Computed values

SiCH3 adsorbed on Si-terminated MnP-type RhSi(011) (axes b < a < c) by r2SCAN+rVV10//rev-vdW-DF2 (remark: the same calculation in rev-vdW-DF2 missed its lab check) → formation energy (against CH4(g), SiH4(g) and H2(g)) -0.51 eV
wz-AlN with a cation-site La concentration of 25%, stress-free, one quasi-random Al36La12N48 cell by GGA-PBEsol → static permittivity perpendicular to c (at fixed strain) 14.10, static permittivity along c (at fixed strain) 16.30
gaseous BH2(OSiMe3), name: (trimethylsiloxy)borane by ωB97M-V without VV10//ωB97X-D3(BJ) → dipole moment 1.78 D
amorphous In-Ga mixed oxide with a molar In-to-Ga ratio of 1:5, Ga atom (bonded to 6 O at 1.89 to 2.16 Å), defect-free, quenched sample 1 by r²SCAN (remark: such values missed their lab check; a learned potential made the glass) → quadrupole coupling C_Q of ⁷¹Ga -5.1 MHz, field-gradient asymmetry η 0.57
the reaction Al(CH3)3Cl* + MoO2Cl* → Al(CH3)2Cl* + MoO2(CH3)Cl* on Mo(321) by r2SCAN+rVV10//rev-vdW-DF2 (remark: this method puts whole depositions too far uphill) → reaction energy (each species adsorbed separately) -0.94 eV
gaseous InF3(py)⁻, doublet, anion of: trifluoro(pyridine)indium by ωB97X-D3(BJ) → In-F distance (center to ligand) 1.985 Å, In-N distance 2.090 Å, smallest F-In-F angle 107 degrees, largest F-In-F angle 112 degrees, smallest F-In-N angle 106 degrees, largest F-In-N angle 113 degrees
bare Cu(111) slab, reaction RuO4 → RuO3* + O* at a full inhibitor layer of diethyl sulfide (bound by Et2S → C4H9S* + ½ H2; 2.7 per nm²), 1.48 nm² cell, gas at 10 Pa by transition-state theory on rev-vdW-DF2//r2SCAN+rVV10 (remark: not checked against measurements; from a constrained structure, not a true saddle; the inhibitors move aside, over an unknown barrier; with estimated vibrations) → Arrhenius activation energy of the reaction from the adsorbed state (250 °C) 0.73 eV, log10 of the rate constant of the reaction from the adsorbed state in s⁻¹ (250 °C) 6.2, log10 of the reverse rate constant in s⁻¹ (250 °C) 11.5, log10 of the forward rate per site in s⁻¹, ignoring the reverse reaction (250 °C) 4.2
AgH(g) + e⁻ → Ag(g) + H⁻(g) by PBE0-D3(BJ)//ωB97X-D3(BJ) (remark: not checked against measurements) → thermochemical threshold energy at 0 K 1.58 eV
LiIrSn4 [I4/mcm], r2SCAN structure by r²SCAN → ballistic conductance per area (across the (001) plane) 0.269 ×10¹⁵ S/m², ballistic conductance per area (across the (100) plane) 0.118 ×10¹⁵ S/m², ballistic conductance per area (across the (110) plane) 0.124 ×10¹⁵ S/m², ballistic conductance per area (across the (101) plane) 0.184 ×10¹⁵ S/m², ballistic conductance per area (across the (111) plane) 0.166 ×10¹⁵ S/m²
oxygen vacancy (V_O) in amorphous indium gallium zinc oxide with In:Ga:Zn = 2:3:1, mean over 3 sites with 1 In + 2 Ga + 1 Zn around the O site by HSE (remark: a learned potential made the glass; not checked against measurements) → lowest single-hop barrier (charge +2, the vacancy moves) 0.83 eV
CH2-bridged OSG (SiCOH) with CH2 at 25% of the bridging sites (modeled as Si32C16O48H32), one Xe atom by transition-state theory on PBE0-D3(BJ) on r2SCAN+rVV10 geometries (remark: not checked against measurements; the glass is a bond-switching model; uncertain by an order of magnitude or more; a real film may be far more permeable) → log10 of the permeability in mol/(m s Pa) (dilute gas, 200 °C, median over 5 cells) -28.9, log10 of the permeability in mol/(m s Pa) (dilute gas, 400 °C, median over 5 cells) -24.5
gallium nitride, Na atom occupying a Ga lattice site, charge -1, spin 1/2, about Cs symmetry, nucleus: N with 3 Ga at 1.94 to 1.95 Å and 1 Na at 2.26 Å, with the most spin by HSE → isotropic ¹⁴N hyperfine coupling a 27.4 MHz, axial ¹⁴N hyperfine coupling b (A∥ = a + 2b) 37.1 MHz, quadrupole coupling eQVzz/h of ¹⁴N 4.14 MHz, field-gradient asymmetry η 0.03, net spin on the atom (in its Voronoi cell) 0.791 electrons, net s spin on the atom (in its PAW sphere) 0.020 electrons
B2 ruthenium aluminide [Pm-3m], Ni atom occupying an Al lattice site by r²SCAN (remark: not checked against measurements) → isotropic principal value of the elastic dipole (positive if it expands the crystal) -3.3 eV
nitrogen–scandium neutral-atom pair in isolation, lowest electronic state found, relative to the separate atoms by scalar-relativistic r2SCAN (remark: not checked against measurements) → interaction energy (0.9 Å apart) 34.89 eV, interaction energy (1 Å apart) 18.26 eV, interaction energy (1.1 Å apart) 8.706 eV, interaction energy (1.2 Å apart) 2.977 eV, interaction energy (1.3 Å apart) -0.558 eV, interaction energy (1.4 Å apart) -2.694 eV
aluminum nitride, Ni interstitial defect by HSE (remark: a lower state may be missing; a charge may not be stable; this method missed its lab check) → lowest stable charge -2 e
ordered Hf0.5Zr0.5O2 [Pc], Rh atom occupying a Hf lattice site, polar orthorhombic phase, Hf and Zr in alternate (001) planes, charge -3, atom: Zr with 7 O at 2.07 to 2.32 Å and 1 Rh at 2.74 Å, 2.7 Å from the defect by HSE06 ΔSCF on r2SCAN geometries (remark: such values missed their lab check, which had only other elements) → core-level Zr 3d binding-energy shift (relative to the perfect crystal) -0.88 eV
the gas-phase reaction SiEtCl3 → SiCl3 + Et by ωB97M-V//PBE0-D3(BJ) → bond dissociation enthalpy at 298 K 385.1 kJ/mol, Gibbs energy of reaction at 298 K and 1 bar 329 kJ/mol, Gibbs energy of reaction at 500 K and 1 bar 289 kJ/mol, Gibbs energy of reaction at 700 K and 1 bar 251 kJ/mol
aqueous half-reaction [Cu(C2H3N)(H2O)4]²⁺ + e⁻ ⇌ [Cu(C2H3N)(H2O)3]⁺ + H2O, ligand, in any protonation state: acetonitrile by r2SCAN-D4/SMD//B3LYP-D4 with 12 explicit outer waters (remark: the method's mean absolute error on like measurements is 0.30 V) → standard reduction potential vs SHE 0.37 V
reactant complex of the gas-phase reaction Hf(CH3O)(MeCp)2(CH3) + SiH3NHSiH3 → Hf(N(SiH3)2)(CH3O)(MeCp)(CH3) + MeCpH, singlet; second reactant: a molecular model of an imide bridge; surface modeled: silicon nitride; MeCpH: 1-methylcyclopentadiene by PW6B95-D3(BJ)//ωB97X-D3(BJ) (remark: not checked against measurements) → enthalpy at 298 K relative to the separated reactants -32.8 kJ/mol
polar Pca2₁ ZrO2 with cation-site fractions of 3.12% La and 3.12% Nb, stress-free, one quasi-random Zr30LaNbO64 cell, uniform polarization reversal with oxygen crossing the cation planes, through Pbcm by r2SCAN+rVV10 → mean travel of the anions relative to the cations 0.705 Å, effective charge of an anion over its travel -2.02 e
the gas-phase dissociation SnH3(SiMe3)⁺ → SnH3⁺ + SiMe3 by ωB97M-V//ωB97X-D3(BJ) (remark: not checked against measurements) → dissociation energy at 0 K 2.34 eV
zirconium trialuminide [I4/mmm], Ti atom occupying an Al lattice site, the 4c Al site, D023 structure by RPBE + defect scattering theory (remark: not checked against measurements; it's magnetic in only some functionals) → residual resistivity in the dilute limit (averaged over directions) 47.3 μΩ cm per at.%
wz-AlN with a cation-site Er concentration of 4.17%, stress-free, one quasi-random Al46Er2N48 cell by r2SCAN+rVV10 → mean Bader charge of Al 2.50 e, mean Bader charge of Er 1.90 e, mean Bader charge of N -2.47 e
hydroxylated (0001) surface of wurtzite-type ZnO, bearing 5.6 bridging OH groups per square nanometre, reaction O-ZnEt* + H2O → O-Zn(OH)* + C2H6 (co-reactant's ligand exchange; following O-H* + ZnEt2 → O-ZnEt* + C2H6; the grafted Zn is bonded to one O and one OH of the surface), 1.08 nm² cell by RPBE//r2SCAN+rVV10 (remark: r2SCAN+rVV10 missed its lab check on barriers; the barrier may be largely the molecule's release from another site; the polar slab has an unscreened field) → activation barrier (from the adsorbed state) 1.28 eV, transition-state energy (relative to the separated reactants) 0.52 eV, reverse barrier (from the adsorbed products) 1.12 eV